Simulation summary

orthorhombic Ca2 In2 O5 (space group No. 46) by DFT-r2SCAN -> calculated density 5.08 g/cm³, decomposition energy (negative if stable) 101 meV per atom, E_coh 4.95 eV per atom